With HSE06, we obtain for CdAu2Al (P4/mmm) a heat of formation of -0.21 eV per atom.
With PET-OMat-S (machine-learned potential), we obtain for Cd3Mg3S4Te2 (P3m1) a heat of formation of -0.84 eV per atom.
Calculations on Zr2ZnGe (P4/mmm) with PBEsol yield a heat of formation of -0.43 eV per atom.
With r2SCAN+SOC, we obtain for ScCuIn (P63/mmc) a heat of formation of -0.40 eV per atom.
Calculations on AlB4P4Sb (I-4) with PBEsol yield a heat of formation of -0.19 eV per atom.
With RPA@r2SCAN, we obtain for TiP-type ZrAs (starting from the P63/mmc structure) (remark: doubtful: it includes the strain energy of another functional's geometry) a heat of formation of -1.25 eV per atom.
With PBEsol, we obtain for Ti2Ge (P-62m) a heat of formation of -0.69 eV per atom.
With r2SCAN+D3(BJ), we obtain for CdZn2Te3 (P31m) a heat of formation of -0.51 eV per atom.
With r2SCAN, we obtain for CdIn2GeAs4 (I-42m) a heat of formation of -0.27 eV per atom.
Calculations on Al5Ge (Cmmm) with OFR2 yield a heat of formation of 0.09 eV per atom.
Calculations on ordered PbSnS1.5Se0.5 (R-3m) with rev-vdW-DF2 (remark: doubtful: it includes the strain energy of another functional's geometry) yield a heat of formation of -0.60 eV per atom.
With PBEsol, we obtain for Nb2WAl3 (R-3m) a heat of formation of -0.17 eV per atom.
Calculations on ordered In0.4Al0.6N (I-4m2) with r2SCAN yield a heat of formation of -0.94 eV per atom.
Calculations on Zr2CdN (Cmcm) with AM05 (remark: doubtful: it includes the strain energy of another functional's geometry) yield a heat of formation of -1.06 eV per atom.
With r2SCAN+SOC, we obtain for Sr2MgAg (P4mm) a heat of formation of -0.09 eV per atom.
Calculations on WAu5 (R32) with LDA (remark: doubtful: it includes the strain energy of another functional's geometry) yield a heat of formation of 0.35 eV per atom.
With PET-MAD-S 1.6 (machine-learned potential), we obtain for In3Ga3As4P2 (P3m1) a heat of formation of -0.39 eV per atom.
With r2SCAN, we obtain for Ag6CuNiIn4 (Cm) a heat of formation of 0.00 eV per atom.
With r2SCAN, we obtain for Mg3PI3 (Pm) a heat of formation of -1.10 eV per atom.
With PBEsol, we obtain for SrYInSnO6 (R3) a heat of formation of -2.40 eV per atom.
Calculations on SrMgPtGe2 (I-4m2) with optB88-vdW yield a heat of formation of -0.69 eV per atom.
With PET-MAD-S 1.6 (machine-learned potential), we obtain for Fr2NaScBr2Cl4 (I4/mmm) a heat of formation of -2.31 eV per atom.
With r2SCAN, we obtain for Cd3Zn2STe4 (Cm) a heat of formation of -0.61 eV per atom.
Calculations on Ba5TeSe4 (Immm) with PBEsol yield a heat of formation of -2.00 eV per atom.
Calculations on CuIn2AsTe2 (I-4m2) with PBEsol yield a heat of formation of -0.22 eV per atom.
Calculations on In2Ge2ScGaSe6 (C2) with PET-MAD-S 1.6 (machine-learned potential) yield a heat of formation of -0.64 eV per atom.
Calculations on RhPdZnGe (P4mm) with BEEF-vdW yield a heat of formation of -0.41 eV per atom.
Calculations on HfW2N2 (Immm) with PET-MAD-S 1.6 (machine-learned potential) yield a heat of formation of -0.62 eV per atom.
Calculations on CuIn2PSe2 (I-4m2) with PBEsol yield a heat of formation of -0.34 eV per atom.
Calculations on Ga4AlAs4N (P1) with PBEsol yield a heat of formation of -0.34 eV per atom.
Calculations on SrAgZn2Si2 (P-3m1) with PBEsol yield a heat of formation of -0.15 eV per atom.
Calculations on La2CoSi (R3m) with LDA yield a heat of formation of -0.41 eV per atom.